DFT results

* Fm-3m Au(110) on F-43m CdTe(110), fit 2: r2SCAN+rVV10 shortest film–substrate distance 2.69 Å, interface dipole 0.530 eV
* I41/amd Mg2NF(001) on Fd-3m Si(100): r2SCAN+rVV10 shortest film–substrate distance 1.79 Å, interface dipole -1.70 eV
* Fm-3m Al(111) on Pbcm TlF(100): r2SCAN+rVV10 shortest film–substrate distance 3.22 Å, interface dipole 0.453 eV
* P63/mmc Ru(0001) on Pmn21 Cu2ZnSiS4(010): r2SCAN+rVV10 shortest film–substrate distance 2.38 Å, interface dipole 0.908 eV
* Fm-3m Ag(100) on Pbcn MgTe2O5(010): r2SCAN+rVV10 shortest film–substrate distance 2.35 Å, interface dipole 0.167 eV
* Fm-3m Ag(110) on Immm Sr2PdO3(001): r2SCAN+rVV10 shortest film–substrate distance 2.28 Å, interface dipole 1.88 eV
* R-3m SrSn2As2(0001) on I4/mmm Ba2ZrO4(001): r2SCAN+rVV10 shortest film–substrate distance 3.34 Å, interface dipole 0.713 eV
* Fm-3m La(100) on F-43m AlP(110): r2SCAN+rVV10 shortest film–substrate distance 2.91 Å, interface dipole -1.85 eV